Compound; Case; Theory; Average distance from zirconium to the coordinated carboxyl oxygen [Å]; Mean Zr–O(hydroxo) distance [Å]; d_avg(Zr–OH₂) [Å]; Number of H-bonds donated to outer-shell waters; Number of hydrogen bonds donated to the solute by outer-shell water molecules
[Zr(C₃H₂O₄)(OH)(H₂O)₄]⁺(aq); "pentagonal bipyramidal, singlet, ligand bound by 2 carboxyl O; ligand, in any protonation state: malonate"; B3LYP-D4/C-PCM with 12 explicit outer waters; 2.116; 2.011; 2.249; 8; 5